| crystal | symmetry | case | theory | electron band mass [m_e] |
|---|---|---|---|---|
| Zn4MgO5 | P3m1 | - | r2SCAN, without spin-orbit coupling, over all directions | 0.29 |
| Zn2SiO4-III | - | - | r2SCAN+rVV10 | 0.38 |
| ZrPbO3 | Amm2 | - | HSE06 with spin-orbit coupling where it matters, over all directions | 0.41 |
| AgNd2RbS4 | Cmcm | - | r2SCAN+rVV10, without spin-orbit coupling, over all directions | 0.76 |
| Ba2SbH | P4/nmm | - | r2SCAN+rVV10 | 0.36 |
| Al2BeSiN4 | Pc | - | HSE06 with spin-orbit coupling where it matters, over all directions | 0.51 |
| AlMg2AgS4 | Pmn2_1 | - | r2SCAN, without spin-orbit coupling, over all directions | 0.27 |
| Ba3GeO5 | I4/mcm | - | r2SCAN, without spin-orbit coupling, over all directions | 0.47 |
| α-WSnO4 | - | - | HSE06 with spin-orbit coupling where it matters, over all directions | 1.39 |
| Ta2Bi4O11 | P-1 | - | HSE06 with spin-orbit coupling where it matters | 2.22 |
| β-GaLiO2 | - | - | r2SCAN, without spin-orbit coupling, over all directions | 0.42 |
| ScBiS3 | Pnma | - | r2SCAN+rVV10 | 0.42 |
| pyroxene-type GaBiO3 | - | - | r2SCAN+rVV10 | 0.36 |
| ZnIn2SnO6 | R3 | - | HSE06 with spin-orbit coupling where it matters, over all directions | 0.23 |
| CrBa3O6 | Cmc2_1 | carriers: electrons | HSE06 with spin-orbit coupling where it matters, over all directions | 14.54 |
| Sn3GeO8 | Immm | - | HSE06 with spin-orbit coupling where it matters, over all directions | 0.24 |
| SrB2S4 | P2_1/c | - | r2SCAN, without spin-orbit coupling, over all directions | 1.81 |
| GaCa2SbN4 | Pmn2_1 | - | r²SCAN | 0.23 |
| zinc-blende BeSe | - | - | r2SCAN, without spin-orbit coupling, over all directions | 0.35 |
| BaSeO3 | P2_1/m | - | r²SCAN | 1.49 |
| Mo2PbTl2O8 | R-3m | - | r2SCAN+rVV10 | 1.99 |
| SnTi3O8 | Immm | - | HSE06 with spin-orbit coupling where it matters | 0.94 |
| Ag2HgSiO4 | I-4 | - | HSE06 with spin-orbit coupling where it matters, over all directions | 0.34 |
| YAP (AlYO3) | - | - | HSE06 with spin-orbit coupling where it matters, over all directions | 1.92 |